First-principles data

Q: What does PBEsol + Boltzmann transport with a constant mean free path give for La7Rh3 [P63mc] (r2SCAN structure) (remark: the same calculation in r2SCAN missed its lab check)?
A: The ordinary low-field Hall coefficient R_H for B ∥ a at 295 K (negative for electrons) is 1.77 ×10⁻¹⁰ m³/C, the ordinary weak-field Hall coefficient at 295 K with the field along the c axis (negative for electron-like carriers) is 9.84 ×10⁻¹⁰ m³/C and the direction-averaged initial slope dρ_H/dB of the ordinary Hall resistivity at 295 K (negative if electron-like) is 4.46 ×10⁻¹⁰ m³/C.

Q: What does r2SCAN + a Boltzmann size-effect model give for L12 TaRh3 (J ⟂ [10-1] within the (111) surface plane, single crystal, Fuchs-Sondheimer-type diffuse surfaces with p = 0) (remark: not checked against measurements; its bulk resistivity comes from a calculation that missed its lab check)?
A: The 295 K resistivity of a square nanowire, 5 nm × 5 nm cross-section is 27.6 μΩ-cm, the 295 K resistivity of a square nanowire, 10 nm × 10 nm cross-section is 18.2 μΩ-cm and the 295 K resistivity of a square nanowire, 20 nm × 20 nm cross-section is 13.2 μΩ-cm.

Q: What does optB88-vdW//r2SCAN+rVV10 give for the reaction Hf(NMe2)4 → C8H23HfN4* + H* (by C-H scission, on the surface's metal atoms; Hf(NMe2)4 = tetrakis(dimethylamido)hafnium) at a full inhibitor layer of bis(dimethylamino)dimethylsilane (bound by SiMe2(NMe2)2 → SiC4H12N* + C2H6N*; 1.1 per nm²), less one molecule per cell, on pristine (100) surface of TiN (A = 1.78 nm² per cell) (remark: not checked against measurements)?
A: The transition-state energy relative to the separated reactants is -0.41 eV, the E_a from the adsorbed state is 2.49 eV and the shift of the transition-state energy by the inhibitor, inhibited less uninhibited surface, each at its best site is 1.37 eV.

Task: estimate the B2GP-PLYP-D3(BJ)//ωB97X-D3(BJ) result for the gas-phase ion-pair formation e⁻ + HfCpF2 → HfF2⁺ + Cp⁻ + e⁻ (remark: not checked against measurements).
Answer: thermochemical reaction threshold ΔE(0 K) 10.28 eV

Task: estimate the RPBE//rev-vdW-DF2 result for CoCp(CO)2 adsorbed on Co/Si-terminated CoSi(100) (remark: the same calculation in rev-vdW-DF2 missed its lab check).
Answer: E_ads (negative if bound) -0.79 eV and formation energy relative to Co(s), CH4(g), H2O(g) and H2(g) 9.67 eV

Task: estimate the HSE06 on r2SCAN geometries result for a Zn atom (neighbours O at 1.92, 1.95 and 1.96 Å; nearest metal Zn at 2.53 Å; 2.18 Å from the defect) with the most spin in its sphere at an O vacancy (charge +1; the missing O was bonded to 5 Zn; nearest metals Zn at 2.2 Å, Zn at 2.2 Å, Zn at 2.3 Å, Zn at 2.4 Å and Zn at 2.7 Å) in amorphous Ga-Zn oxide (Ga:Zn = 1:5) (remark: a learned potential made the glass; it may ionize in a larger cell; this form is never the stable one in HSE06).
Answer: s-projected atomic spin population (PAW sphere) 0.057 electrons, p-orbital spin population in the atom's PAW sphere 0.051 electrons and d contribution to the atomic spin moment inside the PAW sphere 0.009 electrons

Q: What does r2SCAN give for the Ta_Al defect in yttrium aluminum garnet (YAG) (at the 16a Wyckoff position with 6 O nearest neighbours, average distance 1.92 Å) (remark: this charge state isn't settled)?
A: The shortest Ta–O bond length, q = 0 is 2.04 Å and the off-center displacement of Ta (charge state 0) is 0.18 Å.

Q: What does r2SCAN give for an O atom (bonded to 3 In; 3.61 Å from the defect) at interstitial H (charge -1; as H on metal; nearest metals Zn at 1.7 Å, In at 2.0 Å, Ga at 2.5 Å, Zn at 3.0 Å and In at 3.1 Å) in amorphous In-Ga-Zn-O (In:Ga:Zn = 4:2:3) (remark: not checked against measurements; a learned potential made the glass; usually not the lowest form at this charge; includes a lasting rearrangement of the glass; without the cell's charged background, about 0.2 eV higher per unit of positive charge; with the core hole its sign may differ)?
A: The initial-state O 1s core-level binding energy shift relative to the O average in the defect-free film is -0.27 eV and the ΔE_B(O 1s, initial state) with respect to the same site in the defect-free cell is -0.02 eV.

Q: What does RPBE//rev-vdW-DF2 give for SiH3OC(CH3)(CHC(CH3)(O))* → acac* + SiH3* on Ru(10-15) (acac: acetylacetonate) (remark: it probably has a faster way to split; only an estimate, as no saddle converged; a reactant or product has no intact minimum)?
A: The apparent activation energy relative to the gas-phase reactant is 0.10 eV.

Q: What does scalar-relativistic LDA give for a two-atom system of uncharged O and Os in free space (ΔE = E_pair − ΣE_atom, lowest electronic state identified) (remark: not checked against measurements; lacks spin-orbit coupling, which matters here)?
A: The interaction energy ΔE_int at 0.8 Å is 142.3 eV, the interaction energy ΔE_int at 0.9 Å is 77.00 eV, the interaction energy ΔE_int at 1 Å is 39.88 eV, the interaction energy ΔE_int at 1.1 Å is 18.16 eV, the interaction energy ΔE_int at 1.2 Å is 5.411 eV and the interaction energy ΔE_int at 1.3 Å is -1.824 eV.

Task: estimate the PBE0-D3(BJ)//ωB97X-D3(BJ) result for the gas-phase dissociative electron attachment e⁻ + ZrCp(OH) → ZrCp⁻ + OH (remark: not checked against measurements).
Answer: thermochemical reaction threshold ΔE(0 K) 4.83 eV

Task: estimate the r2SCAN result for an H atom (neighbours Ga at 1.63 Å (which has 3 O), In at 1.90 Å (4 O); nearest O at 2.64 and 2.70 Å) at an O vacancy holding one H (charge -1; as H on metal; the missing O was bonded to 1 In and 2 Ga; nearest metals Ga at 1.6 Å, In at 2.1 Å, Ga at 2.5 Å, Zn at 3.4 Å and In at 3.5 Å) in InGaZnO4 (amorphous, low density, 5.53 g/cm³) (remark: such values missed their lab check, which had only other elements; a learned potential made the glass; metals trap two of the electrons, and in HSE06 such forms are almost never as stable as charge +1; includes a lasting rearrangement of the glass).
Answer: nuclear quadrupole coupling constant C_Q of ²H 0.089 MHz and electric-field-gradient (EFG) asymmetry η 0.16

Q: What does PBEsol on HSE06 geometries give for N on O's site in MgO [Fm-3m] (charge 0, spin 1/2, about D3d symmetry)?
A: The combined contribution of all magnesium atoms to the net spin magnetisation is 0.06 electrons, the combined contribution of all nitrogen atoms to the net spin magnetisation is 0.69 electrons and the combined contribution of all oxygen atoms to the net spin magnetisation is 0.24 electrons.

Task: estimate the ωB97M-V//r2SCAN+rVV10 result for the reaction N-H* + Hf(MeCp)2Me(OMe) → N-Hf(MeCp)2Me* + MeOH (Hf(MeCp)2Me(OMe) = methoxo(methyl)bis(methylcyclopentadienyl)hafnium) at a full inhibitor layer of acetylacetone (enol) (bound by Hacac + NH2* → C5H7O2* + NH3; 3.4 per nm²), less one molecule per cell, on amorphous Si3N4 with 4.3 NH2 and 4.3 NH per nm² (1.16 nm² cell) (remark: not checked against measurements; its edge-sharing tetrahedra may be unusually reactive; one patch of a glass that a learned potential made; the slab has a lower form).
Answer: overall energy change of reaction from isolated reactants to isolated products 1.40 eV

Q: What does RPBE give for the Σ67 (337)[1-10] symmetrical tilt boundary in face-centered cubic gold (remark: not checked against measurements; a lower structure may exist; the work of separation may be too high; may not be converged; may depend on the cell's size)?
A: The work of separation is 1.03 J/m^2.

Task: estimate the ωB97M-V//PBE0-D3(BJ) result for the gas-phase reaction RhCp(cod) + NH3 → Rh(NH2)(cod) + CpH (cod: 1,5-cyclooctadiene) (remark: not checked against measurements; the saddle lies below the separated products; the barrier from the reactants' complex may be much higher).
Answer: single-step enthalpy barrier at 298 K from separated reactants 157.6 kJ/mol, single-step activation free energy from separated reactants at 298 K and 1 bar 203 kJ/mol, single-step activation free energy from separated reactants at 500 K and 1 bar 235 kJ/mol and single-step activation free energy from separated reactants at 700 K and 1 bar 267 kJ/mol